DFT results

Q: What does PBEsol at r2SCAN's lattice give for the H_i–O_N center in sinoite (disilicon dinitride oxide) (charge 0, C1 symmetry)?
A: The bond length H-Si (at the defect) is 1.478 Å and the mean distance from O to 2 Si neighbours (for the defect's O) is 1.643 Å.